Compound	Space group	System	Theory	Remark	Result
bare Co(0001) substrate	-	ordered monolayer of the alcohol C12H26O (R-OH → RO* + ½ H2, R = dodecyl), grafting density 3.81 molecules/nm², 1 per simulation cell	rev-vdW-DF2	-	N$_{gauche}$ in the tails 0 per cell; average number of bonds to the surface 3 per molecule; mean d(O_mol–Co_surf) 1.99 angstrom
orthorhombic PtSi	#62	(001) surface, MnP structure type, b < a < c setting, 17.9 Å thick slab, 1×1 relaxation cell, cut across an interplanar spacing of 0.98 Å, both faces Si-terminated, for the Pt atom 0.90 Å beneath the outermost atom	r²SCAN	in r2SCAN the structure is unstable, or nearly so, even before it's strained	outward relaxation relative to the bulk-terminated position -0.20 angstrom; in-plane displacement from the bulk position 0.04 angstrom; Bader charge -1.28 e; nearest Pt–Si separation 2.356 angstrom
bare (010)-oriented β-Ga$_2$O$_3$ surface	-	band of the rock of CH3 bonded to N (mixed with the antisymmetric deformation of CH3 bonded to N; the highest in wavenumber of 3 such; one mode per cell) at the reacting site after the step SiMe3(NMe2) → SiMe3* + NMe2*, supercell cross-section 1.4 nm²	PBEsol	not checked against measurements; the product may have lower forms	infrared band strength per cell for out-of-plane polarisation 0.8 km/mol
the aqueous oxidation of the Si-H bond of Si(SiH3)(OH)2-H (a cluster model of silicon) by H2O2 with HCl	-	3 further explicit waters, etchant at 1 mol/L, its parts already together, multistep oxidation	r2SCAN-D4/SMD//B3LYP-D4	this method missed its lab check	ΔG of the reactant complex vs. separated reactants (25 °C) 4.4 kJ/mol; Gibbs free energy of the first transition state (Si-O bond formation and 2 H transfers) relative to the separated reactants at 25 °C 52.6 kJ/mol; G(adduct intermediate) − G(separated reactants) at 25 °C 38.3 kJ/mol; G(TS2) − G(separated reactants), H–O forming, Si–H breaking, O–O breaking, 2 H transfers, 25 °C 63.2 kJ/mol; G(product complex) − G(separated reactants) at 25 °C -450.7 kJ/mol
4H-SiC (P63mc) with Mg on 2.78% of the C sites (1.3×10²¹ cm⁻³)	-	periodic array of neutral dopants, site beside 4 Si (quasi-cubic), at the undoped r2SCAN lattice, site symmetry 1, no spin-orbit coupling	TASK on r2SCAN geometries	not checked against measurements; another form is close in energy, and other methods may prefer it	v/v$_0$ of the valence band, unfolded, at the energy one hole per dopant would reach 0.93; percentage of spectral weight left in the unfolded valence band at the level reached if each dopant contributed one hole 84 %; share of the band on Mg in the valence band at the level that one hole per dopant would reach 0.2 %; original-atom share of the valence band before doping at the one-hole-per-dopant level 2.0 %
interstitial H atom beneath the Rh(100) surface	-	6 H adatoms per cell (10.4 nm⁻²), the most weakly bound one moved to its preferred site between 2.15 and 4.3 Å deep while the rest remain adsorbed	rev-vdW-DF2	-	vertical position of H above the clean surface's outermost atoms -3.71 angstrom; H–Rh nearest-neighbour distance 1.94 angstrom; distance from H to its nearest H neighbor in the adlayer 5.11 angstrom; Bader effective charge of H -0.06 e
amorphous SiO$_2$ with a surface OH density of 4.1 nm⁻²	-	band of the Si-O stretch of OH bonded to Si (the 3rd highest in wavenumber of 3 such; 2 modes per cell) at the reacting site after the step O-SiHCl2* + H2O → O-SiHCl(OH)* + HCl (earlier: SiHCl3 binds at O-H and loses Cl as HCl), supercell cross-section 1.5 nm²	r2SCAN+rVV10	not checked against measurements; one small patch, and a learned potential made the glass; the product may have lower forms	infrared band strength per cell for out-of-plane polarisation 16 km/mol
cubic Al$_2$Pt	#225	fluorine diffusing interstitially	PBEsol + harmonic transition-state theory on rescaled r2SCAN geometries and vibrations	not checked against measurements; the lowest interstitial has a host atom off its site, which may take a high barrier to reach; in the undisturbed crystal it would dissolve less, bind to vacancies more strongly and perhaps move faster; an unconverged hop may be higher; reaching this path from the most stable site may cost more	log10 of the diffusion coefficient in m²/s at 100 °C -16.3; log10 of the diffusion coefficient in m²/s at 400 °C -12.4; log10 of the diffusion coefficient in m²/s at 800 °C -10.5; activation energy for diffusion from the Arrhenius slope at 400 °C 0.66 eV; log₁₀ of the diffusivity prefactor in m²/s at 400 °C -7.4
Ag at the coincidence interface of Rh(111) with Si-terminated 3C-SiC(111)	-	substituting for Rh 1.0 Å from the interface plane, one solute atom per 0.75 nm², matched at 4:3 surface cells, rotated by 30°, SiC strained by 0.7% and 0.7%	r²SCAN	not checked against measurements; an idealized interface, with no sites tried inside the SiC	segregation energy ΔE$_{seg}$ from a bulk Rh substitutional site (negative if bound) -0.37 eV
adsorbed SiH$_2$I$_2$ on the Si-terminated (10$\bar{1}$2) surface of NbSi$_2$ at a preadsorbed Si coverage of 13.7 atoms nm⁻²	-	cell cross-section 1.53 nm^2	r2SCAN+rVV10//rev-vdW-DF2	the same calculation in rev-vdW-DF2 missed its lab check on clean surfaces; an adsorbate has partly split; an adsorbed state may be short-lived; it may split as it lands; the layer has a lower arrangement that the search missed; it binds differently on the clean surface	change in adsorption energy relative to the clean surface (positive = weaker binding) 0.97 eV
Ni(dmap)2 adsorbed on Ni/Si-terminated NiSi(111) precovered with 13.0 Si per nm²	-	1.54 nm² cell, dmap: 1-dimethylamino-2-propoxide	rev-vdW-DF2	the search may have missed a lower arrangement of the layer	net QTAIM charge on the adsorbate -0.11 e; adsorption-induced work function change -1.44 eV; largest harmonic frequency of the adsorbed species 3069 cm^-1
a-In–Ga–Zn–O with cation ratio In:Ga:Zn = 5:1:3	-	In atom (bonded to 7 O at 2.18 to 2.57 Å), pristine structure from quench run 5	r²SCAN	such values missed their lab check, which had only other elements; a learned potential made the glass; the sign means little, as η is near 1	¹¹⁵In NQCC (C_Q) 132 MHz; EFG asymmetry parameter η 0.91